Computed values

formula  symmetry  functional  result
distrontium silicate  P2_1/c, #14  HSE06  calculated least direct gap 6.25 eV
ordered MgSe0.75S0.25  R3m, #160  Boltzmann equation in r2SCAN+rVV10  ratio of the best direction's lattice thermal conductivity to the worst's at 300 K by the Boltzmann equation in r2SCAN 1.49; lattice thermal conductivity in its worst direction at 300 K by the Boltzmann equation in r2SCAN 12.17 W/(m K); mean width of the phonons, as a share of their frequency, in r2SCAN with dispersion forces at 300 K 0.7 %; mean lattice thermal conductivity at 300 K by the Boltzmann equation in r2SCAN 16.15 W/(m K)